compound & symmetry & case & method & result \\
\hline
(1 0 0) VTiO₄ surface & Pmn2₁, orthorhombic & 5.6 Å film & PBEsol & mean distance to the closest neighbouring atom 1.770 angstrom; z_max − z_min of the slab's atomic positions 5.006 angstrom; min. internuclear distance 1.740 angstrom \\
(101̄0) wurtzite magnesium monoxide surface & - & 11.4 Å film & PBEsol & mean distance to the closest neighbouring atom 1.934 angstrom; z_max − z_min of the slab's atomic positions 9.395 angstrom; min. internuclear distance 1.887 angstrom \\
(112̄0) Zn₂EuP₂ surface & P3̄m1, trigonal & 6.0 Å film & PBEsol & mean distance to the closest neighbouring atom 2.474 angstrom; z_max − z_min of the slab's atomic positions 4.211 angstrom; min. internuclear distance 2.360 angstrom \\
PbCdTe2 & R-3m & (11-20) surface, 4.4 Å film & PBEsol & mean distance to the closest neighbouring atom 2.835 angstrom; z_max − z_min of the slab's atomic positions 2.465 angstrom; min. internuclear distance 2.789 angstrom \\
IrPdSi2 & Pmn21 & (100) surface, 7.0 Å film & PBEsol & mean distance to the closest neighbouring atom 2.346 angstrom; z_max − z_min of the slab's atomic positions 5.092 angstrom; min. internuclear distance 2.302 angstrom \\
(112̄0) Al₂PAs surface & R3̄m, rhombohedral & 12.7 Å film & PBE & mean distance to the closest neighbouring atom 2.502 angstrom; z_max − z_min of the slab's atomic positions 11.13 angstrom; min. internuclear distance 2.428 angstrom \\
(1 1 0) ruthenia surface & Pa3̄, cubic & 6.8 Å film & PBEsol & mean distance to the closest neighbouring atom 1.886 angstrom; z_max − z_min of the slab's atomic positions 6.558 angstrom; min. internuclear distance 1.849 angstrom \\
1T-TaSe2 & P-3m1 & sheet, 3 layers & PBE+D3(BJ) & mean distance to the closest neighbouring atom 2.595 angstrom; thickness d from the bottommost to the topmost atom 15.67 angstrom; average layer-to-layer distance 6.155 angstrom \\
diantimony tritelluride & Pnma, orthorhombic & freestanding sheet, 1 layer & PBE+D3(BJ) & mean distance to the closest neighbouring atom 2.920 angstrom; thickness d from the bottommost to the topmost atom 6.589 angstrom; length of lattice vector a 4.237 angstrom; lattice parameter b 10.35 angstrom \\
(1 0 0) CuAgAs₂S₂ surface & Pmn2₁, orthorhombic & 7.8 Å film & PBE & mean distance to the closest neighbouring atom 2.303 angstrom; z_max − z_min of the slab's atomic positions 6.364 angstrom; min. internuclear distance 2.231 angstrom \\
(1 1 0) Cu₂SrN₂ surface & P2/m, monoclinic & 5.0 Å film & PBEsol & mean distance to the closest neighbouring atom 1.977 angstrom; z_max − z_min of the slab's atomic positions 3.307 angstrom; min. internuclear distance 1.820 angstrom \\
(0 1 0) NiCo₃Si₂ surface & P2₁/m, monoclinic & 5.5 Å film & LDA & mean distance to the closest neighbouring atom 2.276 angstrom; z_max − z_min of the slab's atomic positions 4.007 angstrom; min. internuclear distance 2.223 angstrom \\